Computed values

crystal & symmetry & case & method & remark & result \\
\hline
tetragonal Ag1 Nb2 Ru1 & P4/mmm, No. 123 & on the lattice of Nb2RuNi & PBEsol & - & DOS within ~0.2 eV of EF 0.733 states/eV per atom; mean Fermi speed 5.351 10⁵ m/s \\
trigonal Hf1 Se2 Sn1 Te2 & P-3m1, No. 164 & - & r2SCAN & - & DOS within ~0.2 eV of EF 0.136 states/eV per atom \\
rhombohedral As2 Pb1 Zn1 & R3m, No. 160 & - & PBEsol & - & DOS within ~0.2 eV of EF 0.140 states/eV per atom; Voigt–Reuss–Hill shear modulus 22.59 GPa; E_VRH 59.38 GPa; C11 92.98 GPa; C12 41.85 GPa; C13 28.62 GPa \\
EuOF & R-3m & - & PBEsol+SOC & - & DOS within ~0.2 eV of EF 1.650 states/eV per atom; largest local spin magnetic moment μ_spin 5.970 μ_B; largest absolute orbital contribution to an atom's magnetic moment 0.953 μ_B \\
W5Fe & P4/mmm & - & LDA & - & DOS within ~0.2 eV of EF 0.669 states/eV per atom; spin polarization ratio near the Fermi energy 10.23 %; largest local spin magnetic moment μ_spin 1.751 μ_B \\
HfNb5Pd2 & Immm & +2% biaxial strain in the (100) plane & PBEsol & - & DOS within ~0.2 eV of EF 1.058 states/eV per atom; strain-induced change in total energy 5.121 meV/atom; mean in-plane stress σ∥ (positive = tensile) 2.591 GPa \\
YSc3Cu4 & P4/mmm & on the lattice of YSc3Pd4 & HSE06 & - & DOS within ~0.2 eV of EF 0.550 states/eV per atom \\
trigonal Bi1 Ga2 P1 & P3m1, No. 156 & - & LDA (VWN) & - & DOS within ~0.2 eV of EF 0.167 states/eV per atom; mean Fermi speed 3.498 10⁵ m/s \\
tetragonal Al1 Ca1 Ga3 & I4mm, No. 107 & at 2 GPa & LDA & - & DOS within ~0.2 eV of EF 0.187 states/eV per atom \\
tetragonal Ag1 Sc2 Si2 & P4/mbm, No. 127 & - & WC & - & DOS within ~0.2 eV of EF 0.502 states/eV per atom \\
monoclinic Ge3 Pb1 Si3 Sn1 & Pm, No. 6 & +2% biaxial strain in the (001) plane, other dimensions held & PBEsol & - & DOS within ~0.2 eV of EF 0.071 states/eV per atom; strain-induced change in total energy 8.777 meV/atom; mean in-plane stress σ∥ (positive = tensile) 2.731 GPa \\
tetragonal Ag1 Ge2 Sr1 Zn1 & I-4m2, No. 119 & - & optPBE-vdW & - & DOS within ~0.2 eV of EF 0.240 states/eV per atom \\
rhombohedral I2 Lu2 Pb1 & R-3m, No. 166 & -2.25% biaxial strain in the (0001) plane & BEEF-vdW & - & DOS within ~0.2 eV of EF 0.168 states/eV per atom; strain-induced change in total energy 7.593 meV/atom; mean in-plane stress σ∥ (positive = tensile) -1.308 GPa \\
Y2ZnIn & P4/mmm & +2.4% uniaxial strain along [001], other dimensions held & PBEsol+SOC & - & DOS within ~0.2 eV of EF 0.765 states/eV per atom; mean Fermi speed 3.182 10⁵ m/s \\
tetragonal Au4 Cu1 Mg2 & I4/mmm, No. 139 & - & HSEsol & doubtful & DOS within ~0.2 eV of EF 0.267 states/eV per atom \\
orthorhombic Ag1 Mo1 Rh1 W1 & Pmmm, No. 47 & - & r2SCAN & - & DOS within ~0.2 eV of EF 0.884 states/eV per atom; mean Fermi speed 3.604 10⁵ m/s; orientationally averaged unscreened plasma frequency 5.536 eV; direction-averaged ρλ 7.945 10⁻¹⁶ Ω m² \\
CrB-type YGe & Cmcm, No. 63 & - & PBEsol & - & DOS within ~0.2 eV of EF 0.491 states/eV per atom; mean Fermi speed 4.634 10⁵ m/s \\
cubic Hf1 Mg1 Pt1 Zn1 & F-43m, No. 216 & at 5 GPa & HSE06 & - & DOS within ~0.2 eV of EF 0.345 states/eV per atom; mean Fermi speed 4.988 10⁵ m/s \\
tetragonal Al1 Cu2 Ta1 & P4/mmm, No. 123 & on the lattice of TaRh2Al & AM05 & - & DOS within ~0.2 eV of EF 0.510 states/eV per atom \\
VPtTe4 & P-3m1 & - & rVV10 & - & DOS within ~0.2 eV of EF 0.680 states/eV per atom; spin polarization ratio near the Fermi energy 65.83 %; Voigt–Reuss–Hill shear modulus 16.71 GPa; E_VRH 44.78 GPa; C11 84.79 GPa; C12 50.20 GPa \\
cubic Au1 Cu1 Hf1 Zn1 & F-43m, No. 216 & - & HSE06 & - & DOS within ~0.2 eV of EF 0.274 states/eV per atom; mean Fermi speed 6.868 10⁵ m/s; Voigt–Reuss–Hill shear modulus 32.66 GPa; E_VRH 90.89 GPa; C11 156.9 GPa; C12 130.4 GPa \\
monoclinic Li1 O8 & Cm, No. 8 & at 3 GPa & BEEF-vdW & - & DOS within ~0.2 eV of EF 0.337 states/eV per atom \\
tetragonal Al1 Ge1 W4 & I422, No. 97 & - & SCAN+rVV10 & - & DOS within ~0.2 eV of EF 0.578 states/eV per atom \\
orthorhombic Hf1 N3 Ti1 Zr1 & Imm2, No. 44 & - & PBEsol & - & DOS within ~0.2 eV of EF 0.383 states/eV per atom; Voigt–Reuss–Hill shear modulus 167.9 GPa; E_VRH 418.6 GPa; orientationally averaged unscreened plasma frequency 7.478 eV; direction-averaged ρλ 7.181 10⁻¹⁶ Ω m²; Hill-averaged Poisson ratio 0.246 \\
CuTeF6 & Fm-3m & - & PBEsol & - & DOS within ~0.2 eV of EF 0.201 states/eV per atom; Voigt–Reuss–Hill shear modulus 22.95 GPa; E_VRH 62.57 GPa; C11 142.3 GPa; C12 42.96 GPa; C44 12.88 GPa \\
ZrS & P4/nmm & +2% biaxial strain in the (001) plane & PBEsol & - & DOS within ~0.2 eV of EF 0.630 states/eV per atom; mean in-plane stress σ∥ (positive = tensile) 5.526 GPa \\
trigonal C1 Ge5 Si2 & P3m1, No. 156 & - & GFN1-xTB (tight binding) & - & DOS within ~0.2 eV of EF 0.175 states/eV per atom \\
tetragonal Au1 Bi4 In3 & I-42m, No. 121 & - & HSE06 & - & DOS within ~0.2 eV of EF 0.438 states/eV per atom \\
orthorhombic Hf1 Ni1 Ti1 & Fmmm, No. 69 & on the lattice of TiTaNi & HSE12+SOC & - & DOS within ~0.2 eV of EF 0.483 states/eV per atom \\
Ti2YS & R3m & - & BEEF-vdW & - & DOS within ~0.2 eV of EF 1.284 states/eV per atom; mean Fermi speed 1.683 10⁵ m/s \\
rhombohedral As1 Cu3 S1 Se3 & R3m, No. 160 & at 2 GPa & HSE12s & - & DOS within ~0.2 eV of EF 0.106 states/eV per atom \\
cubic Ca1 Cu4 In1 & F-43m, No. 216 & +1.5% uniaxial strain along [001] & r2SCAN & - & DOS within ~0.2 eV of EF 0.453 states/eV per atom; strain-induced change in total energy 1.088 meV/atom; stress along the uniaxial loading direction (positive for tension) 1.448 GPa \\